First-principles data

compound & space group & system & functional & remark & nearest-neighbor Cu–Si distance (4 Si atoms) [Å] & Cu–Si stretching force constant for the 4 nearest Si neighbors [eV/Å²] \\
\hline
3C-SiC & F-43m & Cu on C's site, neutral, 3 unpaired electrons & GGA-PBEsol & its small supercell probably lowers the symmetry; from a small supercell, whose images affect the defect strongly & 2.13 & 12.0 \\